Task: estimate the PBEsol result for a barium-for-rubidium substitution (site 2 of 2) in rhombohedral H5KRb4 (space group #166) (1-in-12 replacement).
Answer: energy of substitution 0.08 eV

Q: What does SOGGA give for Sb substituting for P (next to 3 Al and 1 In) in InAl3P2As2 (space group Cm) (1 in 8)?
A: The computed maximum gap around the Fermi energy is 1.282 eV and the computed gap between the highest occupied and lowest unoccupied levels is 1.282 eV.

Task: estimate the r2SCAN result for cubic Fe5Rh3 (space group #229).
Answer: DOS within ~0.4 eV of E_F 0.471 states/eV per atom, spin polarization around the Fermi energy -58.36 %, shear modulus (VRH average) 106.4 GPa, Young's modulus (Voigt–Reuss–Hill average) 273.6 GPa, elastic constant C11 322.2 GPa and elastic constant C12 158.0 GPa

Q: What does HSE06 give for a neutral zirconium vacancy defect in rhombohedral N8Nb3TiZr3 (space group #166) (calculated in a cell of 30 atoms)?
A: The DOS within ~0.4 eV of E_F is 0.175 states/eV per atom.

Q: What does AM05 give for hexagonal AlHgSr2Zn2 (space group #187) (remark: doubtful: the cell and its end members may not have kept one structure)?
A: The mixing enthalpy with respect to P-6m2 Sr2Zn3Al and P-6m2 Sr2Hg3Al is 0.619 meV atom⁻¹.

Task: estimate the HSE06 result for a neutral nickel vacancy defect in trigonal Co2NiSi5Ti (space group #156) (calculated in a cell of 36 atoms).
Answer: DOS within ~0.4 eV of E_F 0.282 states/eV per atom

Task: estimate the PBEsol result for orthorhombic CaCuLaSe2Te (space group #63).
Answer: computed maximum gap around the Fermi energy 0.839 eV and computed gap between the highest occupied and lowest unoccupied levels 0.839 eV

Q: What does r2SCAN give for a (001)-cut slab of In2PdSc (thickness ≈ 11 Å, indices referred to the ordered cell, Mg substituted for the outermost In)?
A: The DOS within ~0.2 eV of E_F is 0.635 states/eV per atom.

Q: What does HSE06 give for Ir8AgPtCu2 (space group Imm2)?
A: The DOS within ~0.4 eV of E_F is 0.803 states/eV per atom and the mixing enthalpy with respect to Amm2 Ir4AgCu and Amm2 Ir4PtCu is 2.050 meV atom⁻¹.

Task: estimate the MACE-MPA-0 (machine-learned potential) result for tetragonal CuRu4Zr5 (space group #123).
Answer: average volume per atom 17.6 Å³ per atom

Task: estimate the PBEsol result for orthorhombic Ge4HfSc(010) surface (space group #38) (7.6 Å thick).
Answer: surface energy 1.73 J m-2

Q: What does HSE06 give for a phosphorus-for-sulfur substitution (site 5 of 8) in trigonal Mg3S8Zn5 (space group #156) (1-in-24 replacement)?
A: The computed maximum gap around the Fermi energy is 2.449 eV, the computed gap between the highest occupied and lowest unoccupied levels is 0.000 eV, the total spin moment per cell is 1 μ_B and the highest spin magnetic moment among all atomic sites is 0.321 μ_B.

Task: estimate the r²SCAN+D3(BJ) result for a neutral tungsten antisite on the niobium site in orthorhombic Nb2S8TaW (space group #44) (24-atom simulation cell, with respect to the elemental phases).
Answer: energy of formation 0.82 eV

Q: What does PET-MAD-S 1.6 (machine-learned potential) give for cubic CaF6Ti(001) surface (space group #225) (12.3 Å thick)?
A: The surface energy is 0.36 J m-2.

Task: estimate the r2SCAN result for hexagonal PtSbSr(11-20) surface (space group #187) (9.0 Å thick).
Answer: surface energy 0.90 J m-2

Task: estimate the PET-MAD-S 1.6 (machine-learned potential) result for orthorhombic Ba2S3Sr (space group #71).
Answer: average volume per atom 31.3 Å³ per atom

Q: What does r2SCAN give for a nitrogen-for-sulfur substitution in a sheet of S2Zr (1-in-24 replacement) (remark: doubtful)?
A: The WF is 7.08 eV.

Task: estimate the HSEsol result for rhombohedral BaIr(11-20) surface (space group #166) (8.7 Å thick).
Answer: DOS within ~0.2 eV of E_F 0.331 states/eV per atom, spin polarization around the Fermi energy -20.38 % and highest spin magnetic moment among all atomic sites 0.545 μ_B

Task: estimate the r2SCAN result for a molybdenum-for-nickel substitution in L12 MnNi3 (x_Mo = 16.7%) (remark: doubtful).
Answer: lattice constant a 3.610 Å, mean dopant-site bond length (CN = 12) 2.553 Å and volume change per atom 5.337 %

Task: estimate the r2SCAN result for tetragonal CoIr8(100) surface (space group #139) (16.1 Å thick) (remark: doubtful).
Answer: surface energy 2.91 J m-2

Task: estimate the r2SCAN result for a neutral cadmium vacancy defect (site 2 of 5) in monoclinic Cd5S3Se3Zn (space group #8) (calculated in a cell of 24 atoms) (remark: doubtful: the moment doesn't fit the electron count, so bands are partly filled on this k-mesh).
Answer: computed maximum gap around the Fermi energy 1.225 eV and computed gap between the highest occupied and lowest unoccupied levels 0.000 eV

Task: estimate the PBEsol+D3(BJ) result for the (10-10) surface of CaSb (space group P63/mmc) (8.2 Å film).
Answer: WF 3.01 eV

Task: estimate the LDA result for monoclinic Au4In4SeTe7 (space group #8).
Answer: average electron effective mass 0.24 mₑ

Q: What does r2SCAN give for orthorhombic AgW3(010) surface (space group #71) (4.4 Å thick)?
A: The WF is 4.42 eV.